First-principles data

Ga4NAs2Sb (space group I-42m), Ge substituting for N, 1 in 4 by r²SCAN+D3(BJ)-ATM => substitution energy 1.3 eV
HfNb₂WN₄ (space group P6̄m2) by DFT (r2SCAN) => heat of formation -1.1 eV per atom
(101̄0) Mg₅Y surface (space group R32), 4.8 Å thick film by DFT-PBEsol => mean density of states in a window of roughly ±0.2 eV centred on EF 0.884 states/eV per atom
Ti₂Sn₂S₅Se₃ (space group Cm), arsenic substitutional on sulfur (site 3 of 4), 1 in every 10 substituted by r²SCAN+D3(BJ)-ATM (remark: doubtful: it includes the strain energy of another functional's geometry) => substitution energy 2.1 eV
Ti₃Se₄ (space group P6₃/m), rhodium substitutional on titanium, 1 in every 12 substituted by DFT-PBEsol => substitution energy 2.6 eV
Zr2Ru3PdSi3 (space group Amm2), (110) surface, 3.5 Å film by r²SCAN+SOC (remark: doubtful) => mean density of states in a window of roughly ±0.2 eV centred on EF 0.649 states/eV per atom
Hf₅Mn₄Ru (space group P4/mmm) by DFT-PBEsol => vt (polycrystal) 2.401 km s⁻¹, Debye temperature (elastic) 320.8 K
KHI2 (space group I4/mcm), (100) surface, 11.8 Å film by LAK => calculated band-gap energy 4.3 eV
InB₄Sb₅ (space group Cm), silicon substitutional on boron (site 2 of 2), 1 in every 12 substituted by DFT (r2SCAN) => mean density of states in a window of roughly ±0.4 eV centred on EF 0.178 states/eV per atom
Zr6SeS3 (space group Amm2) by hybrid DFT (HSE06) => calculated band-gap energy 0.0 eV
Y₂Cu₂Ga (space group C2/m), neutral gallium-on-yttrium antisite, 35-atom cell, μi = μi(pure element) by r²SCAN+SOC (remark: doubtful: it includes the strain energy of another functional's geometry) => defect formation energy 0.5 eV
MoAl₅ (space group P6₃22), germanium substitutional on aluminum (site 2 of 3), 1 in every 30 substituted by PET-OMat-S (machine-learned potential) => substitution energy 0.5 eV
Cu₁₁Sb₃ (space group Pm), neutral antimony monovacancy (site 2 of 3), copper-rich, 28 atoms/cell by hybrid DFT (HSE06) (remark: doubtful: it includes the strain energy of another functional's geometry) => defect formation energy 1.5 eV
ScAgZrSe₄ (space group Imma), nitrogen substitutional on selenium (next to 1 Ag, 2 Sc and 1 Zr), 1 in every 32 substituted by DFT (r2SCAN) => substitution energy 1.5 eV
YScAl₄ (space group F4̄3m), magnesium substitutional on scandium, 1 in every 8 substituted by hybrid DFT (HSE06) => mean density of states in a window of roughly ±0.4 eV centred on EF 0.431 states/eV per atom
ScCoCuIn (space group F4̄3m) by hybrid DFT (HSE06) (remark: doubtful) => magnetic moment 0.4 μB per atom
GdCo₂Si₂ (space group I4/mmm), neutral cobalt monovacancy, 40-atom cell, μi = μi(pure element) by DFT (r2SCAN) => defect formation energy 1.8 eV
PtSe₂Br₂, neutral selenium-on-bromine antisite in a sheet, 20-atom host supercell by TASK (remark: doubtful) => ionisation energy 6.1 eV
VNi₂ (space group C2/m) by DFT (r2SCAN) => unit-cell parameter a 4.329 Å, cell length b 7.543 Å, length of lattice vector c 2.509 Å, volumetric mass density 8.370 g/cm3, nearest-neighbor distance averaged over all atoms 2.495 Å, avg. distance from Ni to its 12 NNs 2.505 Å
Mg₂ScTiRh₂Pt₂ (space group P4̄2m) by DFT (r2SCAN) => mean density of states in a window of roughly ±0.4 eV centred on EF 0.500 states/eV per atom
V4AlSe8 (space group F-43m), Mo substituting for V, 1 in 8 by DFT (r2SCAN) (remark: doubtful: the cells may be in different spin or electronic states, so their differences needn't come from the stated change) => substitution energy 0.4 eV
ScSbSe2Te (space group P1) by rVV10 => calculated maximum gap around the Fermi energy 0.724 eV, calculated occupied-unoccupied gap 0.724 eV
Li6NCl3 (space group P-3m1), (11-20) surface, 5.4 Å film by HSE12 => calculated band-gap energy 2.9 eV
Co₂ZnSi, thin film exposing the (110) face, around 11 Å in thickness, indices relative to the ordered structure's axes, outermost Co exchanged for Ir by r²SCAN-L => calculated band-gap energy 0.0 eV